## diffusion of the Ir vacancy along the Σ5 (310)[001] symmetric tilt grain boundary in CsCl-type IrAl
RPBE results
remark: not checked against measurements
segregation energy from the same defect in bulk IrAl (negative if bound): 0.52 eV